DFT results

Task: estimate the WC result for ScAl3O6 (space group Cm) (+3.6% biaxial strain in the (100) plane, other dimensions held).
Answer: calculated smallest direct gap 3.988 eV

Q: What does SevenNet-0 (machine-learned potential) give for tetragonal caesium silver iron chloride (Cs2AgFeCl6) (space group #123)?
A: The lowest optical phonon at the zone centre (negative if imaginary) is -146.2 cm⁻¹.

Q: What does DFT (PBEsol) give for rhombohedral MgCdSn2O6 (space group #146) (at 5 GPa)?
A: The lattice constant a is 5.358 Å, the lattice constant c is 14.16 Å, the density is 6.652 g/cm³, the mean distance to the nearest neighbour is 2.053 Å, the shortest distance from O to its first shell of neighbours is 2.032 Å and the longest distance from O to its first shell of neighbours is 2.178 Å.

Q: What does DFT (PBEsol) give for monoclinic HfWO4 (space group #7) (under uniaxial strain of +2% in the [001] direction)?
A: The density of states within about 0.4 eV of the Fermi level is 0.348 states/eV per atom.

Q: What does DFT-LDA give for tetragonal NaBiO2 (space group #99) (remark: doubtful: it relaxed to a cell whose proportions differ from the given one's by over 8%)?
A: The energy of formation is -1.28 eV per atom.

Task: estimate the r²SCAN+D3(BJ) result for La2GeBr2 (space group R-3m).
Answer: energy of formation -1.87 eV per atom

Q: What does CHGNet 0.3.0 (machine-learned potential) give for Mg2SSe (space group P3m1)?
A: The volume is 25.1 Å³ per atom.

Q: What does DFT (PBEsol) give for trigonal MgBeO2 (space group #156) (under uniaxial strain of +1.5% in the [1-100] direction)?
A: The static permittivity is 11.3.

Q: What does DFT (PBE) give for monoclinic Li4H3O3I (space group #11) (remark: without LO-TO splitting)?
A: The top optical phonon is 3653 cm⁻¹.

Experiment gives unstrained ZnS (sphalerite, F-43m) a band gap of 3.6 eV (at Γ).
Task: estimate the PBE+D3(BJ) result for 15R-zinc(II) sulfide (under uniaxial strain of +0.5% in the [1-100] direction).
Answer: calculated smallest direct gap 2.091 eV

Task: estimate the r2SCAN meta-GGA result for D019 Ti3In (space group P63/mmc).
Answer: energy of formation -0.19 eV per atom

Q: What does DFT (PBE) give for rhombohedral Zn2SnGeO6 (space group #146)?
A: The shear modulus (Hill average) is 82.19 GPa, the Young's modulus (Hill average) is 213.9 GPa, the elastic constant C11 is 321.8 GPa, the elastic constant C12 is 143.0 GPa and the elastic constant C13 is 109.3 GPa.

Task: estimate the r2SCAN meta-GGA result for tetragonal Ni5Zn4Ga (space group #83) (under uniaxial strain of -2.4% in the [001] direction).
Answer: density of states within about 0.2 eV of the Fermi level 0.425 states/eV per atom, energy relative to the unstrained cell 2.256 meV/atom and uniaxial stress, positive in tension -3.106 GPa

Q: What does DFT (PBE) give for cubic Y12Ni6In (space group #204)?
A: The lattice constant a is 9.723 Å.

Task: estimate the rev-vdW-DF2 result for orthorhombic Hf4SiC (space group #74).
Answer: calculated band gap 0.00 eV

Q: What does r2SCAN meta-GGA give for monoclinic Sc3In3AlN7 (space group #8)?
A: The mean electron mass is 0.52 electron masses.

Task: estimate the r2SCAN meta-GGA result for monoclinic Ti3PtSi4 (space group #6).
Answer: volume 14.8 Å³ per atom

Task: estimate the MACE-MPA-0 (machine-learned potential) result for hexagonal AgLi3 (space group #194).
Answer: volume 17.3 Å³ per atom

Task: estimate the DFT-LDA result for hexagonal Mn2CoNiGe2 (space group #187) (-1.5% biaxial strain parallel to (0001)).
Answer: volume 11.3 Å³ per atom

Task: estimate the optB88-vdW result for hexagonal TiSSe (space group #187) (remark: doubtful).
Answer: density of states within about 0.2 eV of the Fermi level 0.310 states/eV per atom

Task: estimate the r²SCAN+D3(BJ) result for trigonal elemental selenium (Se) (space group #154).
Answer: mean electron mass 0.44 electron masses

Q: What does PET-OMat-S (machine-learned potential) give for monoclinic NiAl2 (space group #11) (strained +1.12% in shear between [100] and [010])?
A: The energy relative to the unstrained cell is 0.147 meV/atom and the shear stress is 0.326 GPa.

Q: What does DFT (PBEsol) give for orthorhombic SnSiO4 (space group #65) (-3% biaxial strain in (001), no Poisson relaxation)?
A: The energy relative to the unstrained cell is 33.75 meV/atom and the mean in-plane stress, positive in tension is -19.03 GPa.

Q: What does DFT (PBEsol) give for orthorhombic W2Nb3 (space group #69) (-1% biaxial strain parallel to (001))?
A: The density of states within about 0.2 eV of the Fermi level is 0.744 states/eV per atom, the energy relative to the unstrained cell is 3.392 meV/atom and the mean in-plane stress, positive in tension is -3.197 GPa.